r2SCAN+rVV10 shifted to the HSE06 gap gives CsRbSiS3 [C2/m] a refractive index extrapolated to infinite wavelength of 1.90, an ion-clamped dielectric constant of 3.62, an optical constant n at 589 nm of 1.95, a birefringence Δn at long wavelengths of 0.087, a Δn at 589 nm of 0.101 and an Abbe's number of 25.
r2SCAN+rVV10 predicts that RbGdHgS3 [Cmcm] has a ΔH_f of -1.48 eV atom⁻¹.